Simulation summary

the gas-phase reaction Mo(CO)5(thf) → Mo(CO)5 + THF (thf: tetrahydrofuran) was studied in ωB97M(2)//PBE0-D3(BJ) (remark: this method missed its lab check), where its bond dissociation enthalpy, ΔH_298 equals 112.2 kJ mol⁻¹.
Within CCSD(T)//PBE0-D3(BJ), the gas-phase reaction BiH2(NMe2) → BiH2 + NMe2 (remark: not checked against measurements) is found to have a bond dissociation enthalpy, ΔH_298 of 170.5 kJ mol⁻¹.